Computed values

a mean-field microkinetic model on optB88-vdW//rev-vdW-DF2 (worse than guessing on published processes) predicts that thermal ALD of TiSi$_2$ on Si-terminated C54 TiSi$_2$(111) using TiF$_4$ followed by Si$_3$H$_8$ (doses: 10 Pa for 2 s then 100 Pa for 10 s, with 5 s purges) (remark: this model missed its lab check; some by-products' volatility is assumed; saturation is unsure, as dense layers rebuild the surface; no growth of TiSi2; that may be false, as this functional puts deposition too far uphill; not yet steady) has a net GPC (Si, 100 °C) of 0.00 atoms/nm² and a net GPC (Ti, 100 °C) of 0.00 atoms/nm².
optB88-vdW//r2SCAN+rVV10 predicts that the reaction N-H* + Zr(NMe2)4 → N-Zr(NMe2)3* + HNMe2 (Zr(NMe2)4 = tetrakis(dimethylamido)zirconium) on amorphous Si$_3$N$_4$ with 4.3×10¹⁴ cm⁻² NH$_2$ and 4.3×10¹⁴ cm⁻² NH (1.16 nm² cell) (remark: not checked against measurements; includes a surface proton's move; its edge-sharing tetrahedra may be unusually reactive; one patch of a glass that a learned potential made; the slab has a lower form) has an E(adsorbed products) − E(separated reactants) of -1.11 eV, an overall reaction energy, separated reactants to separated products of -0.45 eV, a ΔE$_r$ for non-interacting reactants going to non-interacting products, with the surface annealed of -1.12 eV and a ΔE$_{des}$ (gaseous product) of 0.66 eV.
transition-state theory on rev-vdW-DF2//r2SCAN+rVV10 predicts that bis(ethylcyclopentadienyl)ruthenium adsorbed on a full inhibitor layer of acetylacetone (enol) (bound by Hacac → C5H7O2* + ½ H2; 2.5 per nm²) on bare Ru(0001) (1.57 nm² cell, gas at 10 Pa) (remark: not checked against measurements; with estimated vibrations) has a log10 of the equilibrium site occupancy (fraction of sites) by the intact molecule at 250 °C, neglecting reactions of -7.1.
optB88-vdW//r2SCAN+rVV10 gives an inhibitor layer of 1-hexene (bound by BuCHCH2 + H* → C6H13*) on amorphous SiO$_2$ surface bearing 4.1 OH groups per nm² (1.45 nm² cell) (remark: r2SCAN+rVV10 missed its lab check on layers' densities and losses; one patch of a glass that a learned potential made; the slab has a lower form; this layer may not form) a maximum coverage before sites run out or added molecules gain over 0.6 eV less than the first of 3.4 molecules per nm².
transition-state theory with Eckart tunneling on ωB97M-V//ωB97X-D3(BJ) predicts that the vapor-phase ligand metathesis of Rh(CH$_2$CHCH$_2$)$_3$ with AlI$_3$ giving Rh(CH$_2$CHCH$_2$)$_2$I and Al(CH$_2$CHCH$_2$)I$_2$ (remark: not checked against measurements; overstated, as the saddle lies below the reactants) has a log10 P$_{rxn}$ (per collision, T = 100 °C, high-pressure limit) of -3.7, a log10 P$_{rxn}$ (per collision, T = 200 °C, high-pressure limit) of -2.7, a log10 P$_{rxn}$ (per collision, T = 300 °C, high-pressure limit) of -3.0 and a log10 P$_{rxn}$ (per collision, T = 400 °C, high-pressure limit) of -3.6.
r2SCAN ΔSCF on r2SCAN+rVV10 geometries gives an O atom (in CHO2; bonded to C, and to Hf of the surface; one of 2 alike) of reacted HCOOH (split into CHO2 (on Hf) and H (on O)) on OH-terminated m-HfO$_2$($\bar{1}$11) (terminal OH: 2.3 nm⁻², bridging OH: 2.3 nm⁻²) (coverage 0.76 per nm²) (remark: its lab check passed, but had no case like this; other products may be lower) an O 1s BE (vs. E$_{vac}$ of the adsorbate-free surface, one-point calibration to experiment) of 537.49 eV, an E$_B$(O 1s) − E$_B$(substrate O 1s) of 2.28 eV, an initial-state O 1s chemical shift referenced to the substrate signal of 1.08 eV and a core-hole screening contribution to the O 1s BE shift relative to the substrate signal of 1.20 eV.
LAK on r2SCAN geometries gives an O atom (bonded to 2 In and 2 Zn at 1.97 to 2.32 Å) in In-Ga-Zn oxide (amorphous, 2:1:1 metal atomic ratio) (defect-free, quenched sample 3) (remark: such values missed their lab check; a learned potential made the glass) a ¹⁷O C_Q of 1.17 MHz.
HSE06 gives V_O with added N near the a-Al$_2$O$_3$/a-InGaZnO$_4$ interface (1.5 Å into the amorphous InGaZnO4 from interface 1) (remark: one site in one model; a nearby site is lower; a lower state of another sort isn't counted; a lower structure may be missing; the passivant doesn't stay bonded at the defect; the defect moves or rebonds away from this site; its depth differs with its charge; not checked against measurements) an energy required to remove the N atom to a free atom, with the Fermi level at the VBM of amorphous InGaZnO$_4$ of 5.99 eV and an energy released on binding a free N atom, with the Fermi level at mid-gap of amorphous InGaZnO$_4$ of 3.36 eV.
HISS gives a near-interface Si dangling bond with one O and two Si back-bonds at SiO$_2$-covered Si$_{0.75}$Ge$_{0.25}$(001) strained to Si (0.7 Å into the Si0.75Ge0.25 from interface 2, total charge 0, reaction: Si-H → bare Si + H in a nearby bond) (remark: one path at one site in one model; the same calculation in HSE06 missed its lab check) a forward activation energy of 3.24 eV, a barrier height for the reverse reaction of 0.84 eV and a ΔE = E$_{final}$ − E$_{initial}$ of 2.40 eV.
r2SCAN+rVV10 gives tetragonal (P42/nmc) ZrO2 with Y on 12.5% of the cation sites and compensating vacancies on 3.12% of the O sites, with the dopants clustered on neighbouring sites (stress-free, Zr28Y4O62 cell) an Y effective coordination number of 7.6, a mean bond length around Y of 2.318 angstrom, a Zr effective coordination number of 6.8, a mean bond length around Zr of 2.158 angstrom, an O effective coordination number of 3.5 and a mean bond length around O of 2.173 angstrom.
scalar-relativistic r2SCAN predicts that a neutral Cl atom interacting with a neutral W atom in vacuum (lowest electronic state found, positive if the W end is positive) has a dipole moment at a separation of 0.3 Å of -2.75 D, a dipole moment at a separation of 0.35 Å of -3.67 D, a dipole moment at a separation of 0.4 Å of -3.69 D, a dipole moment at a separation of 0.45 Å of -3.24 D, a dipole moment at a separation of 0.5 Å of -3.09 D and a dipole moment at a separation of 0.6 Å of -0.94 D.
LDA predicts that polar orthorhombic (Pca21) Hf0.5Zr0.5O2 with Cr on 12.5% of the cation sites and compensating vacancies on 3.12% of the O sites (stress-free, one quasi-random Hf14Zr14Cr4O62 cell, single domain, axis 1 the long one and 3 along the polarization as counted from fluorite) (remark: not checked against measurements) has a piezoelectric coefficient e$_{33}$ of -2.05 C/m², a piezoelectric coefficient e$_{31}$ of -0.92 C/m², a piezoelectric coefficient e$_{32}$ of -1.29 C/m², a piezoelectric coefficient e$_{15}$ of -0.02 C/m² and a piezoelectric coefficient e$_{24}$ of 0.64 C/m².